[DFT-LDA] C8H6N2O2Te4 in P-1, -3% biaxial strain in the (010) plane: density of states within about 0.4 eV of the Fermi level = 0.095 states/eV per atom
[TASK] ScMn6Al2Ge4 in P-6m2, no spin: density of states within about 0.4 eV of the Fermi level = 1.113 states/eV per atom
[r2SCAN meta-GGA] orthorhombic TaZr2SiGe in Pmc2_1, No. 26: density = 8.564 g/cm³, mean distance to the nearest neighbour = 2.620 Å, lattice constant a = 3.767 Å, lattice constant b = 13.83 Å, lattice constant c = 6.910 Å, mean distance from the Zr site to its 6 nearest neighbours = 2.787 Å
[MACE-MPA-0 (machine-learned potential)] hexagonal SrIn6Zn4 in P-6m2, No. 187: volume = 23.8 Å³ per atom
[r2SCAN meta-GGA] tetragonal Sc2Rh4PbAl in P4/mmm, No. 123: energy of formation = -0.92 eV per atom
[r2SCAN meta-GGA] tetragonal Co5AlSi4 in P4/mmm, No. 123: energy of formation = -0.45 eV per atom
[GGA-PBEsol] monoclinic V3NiO8 in Cm, No. 8: energy of formation = -2.08 eV per atom
[SevenNet-0 (machine-learned potential)] monoclinic Cu2HgTiSeTe3 in Cm, No. 8: energy of formation = -0.31 eV per atom
[r2SCAN meta-GGA] Ga2Al5P4As3 in R3m, +1% biaxial strain in the (10-10) plane: mean electron mass = 0.35 electron masses
[PET-OMat-S (machine-learned potential)] rhombohedral ordered Ga0.25Al0.75N in R3m, No. 160: elastic constant C44 = 103.1 GPa, Poisson's ratio (Hill average) = 0.235, Vickers hardness (empirical estimate) = 18.03 GPa, longitudinal speed of sound in a polycrystal = 9.366 km/s, transverse speed of sound in a polycrystal = 5.514 km/s, elastic Debye temperature = 819.9 K
[r2SCAN meta-GGA] tetragonal GeSiC in I-4m2, No. 119, +3% equibiaxial strain in (001), other strain components zero: mean distance to the nearest neighbour = 2.078 Å, shortest distance from C to its first shell of neighbours = 2.021 Å, longest distance from C to its first shell of neighbours = 2.072 Å
[HSE06 hybrid DFT] orthorhombic SnSi2 in Pmna, No. 53, +3% strain along [010], no Poisson relaxation: density of states within about 0.4 eV of the Fermi level = 0.093 states/eV per atom
[PET-OMAD-S (machine-learned potential)] tetragonal Hf3Ge2 in P4/mbm, No. 127, under 7.5 GPa pressure: volume = 17.4 Å³ per atom
[HSE06 hybrid DFT] NbIr3Al2 in P4/mmm: theoretical band gap = 0.00 eV
[HSE06 hybrid DFT] orthorhombic CdPb4SeTe4 in Imm2, No. 44 (remark: doubtful): hole mass (harmonic mean over directions) = 0.194 m_e
[TASK] hexagonal VPt3 in P6_3/mmc, No. 194, FM state: net moment = 0.31 μB per atom [expt.: VPt3 (Cu3Au type, Pm-3m): saturation moment per atom = 0.0253 μB (atomically ordered)]
[HSE06 hybrid DFT] GaAl4P2As3 in R3m, +5.4% shear strain between [11-20] and [0001]: theoretical smallest direct gap = 2.414 eV, energy relative to the unstrained cell = 8.487 meV/atom, shear stress = 2.298 GPa
[DFT-LDA] triclinic C16H10HgN4O2 in P-1, No. 2 (remark: doubtful: it includes the strain energy of another functional's geometry): energy of formation = -0.15 eV per atom
[PET-OMat-S (machine-learned potential)] cubic ordered Rb0.5Na0.5CuH2 in F-43m, No. 216: volume = 13.8 Å³ per atom
[r2SCAN meta-GGA] orthorhombic Na2ZnBr4 in Cmmm, No. 65, -1% isotropic strain within the (001) plane: mean electron mass = 0.40 electron masses
[r2SCAN meta-GGA] tetragonal CoNi3 in I4/mmm, No. 139: transverse speed of sound in a polycrystal = 3.384 km/s, elastic Debye temperature = 512.1 K
[MACE-MPA-0 (machine-learned potential)] tetragonal Pt5GeP in P4/mmm, No. 123: bulk modulus = 205 GPa
[r2SCAN meta-GGA] rhombohedral SrMgPt4Sn2 in R-3m, No. 166: volume = 20.2 Å³ per atom
[HSE06 hybrid DFT] LiLuNiPb in F-43m, +1% biaxial strain in the (001) plane: density = 10.57 g/cm³, mean distance to the nearest neighbour = 2.838 Å, shortest distance from Li to its first shell of neighbours = 2.838 Å, longest distance from Li to its first shell of neighbours = 2.838 Å, strain normal to the (001) plane = -0.746 %
[LDA (VWN)] tetragonal FeRhPdMn in I-4m2, No. 119, under 6 GPa pressure: net moment = 0.00 μB per atom
[vdW-DF-cx] orthorhombic Ru4Cu in Immm, No. 71: density of states within about 0.2 eV of the Fermi level = 1.047 states/eV per atom
[PBEsol+DMFT] cubic Ni7Si in Fm-3m, No. 225, uniaxially strained by +2.4% along [111]: largest lasting moment of a d shell in the paramagnet = 0.266 μB, largest instantaneous moment of a d shell = 1.043 μB, mass enhancement of the quasiparticles = 1.868
[r2SCAN meta-GGA] tetragonal Mn4Co2GaSi in P-4m2, No. 115: net moment = 1.63 μB per atom
[DFT-LDA] triclinic CuFeCl3I in P1, No. 1 (remark: not the ground state): largest spin moment on one atom = 3.519 μB
[GGA-PBEsol] orthorhombic BiTaO4 in Cmc2_1, No. 36: elastic Debye temperature = 352.7 K
[DFT-LDA] rhombohedral ordered In0.6Al0.4P in R3m, No. 160 (remark: doubtful): mean electron mass = 0.10 electron masses
[HLE17] In2SnF4 in I4/mmm: theoretical smallest direct gap = 2.853 eV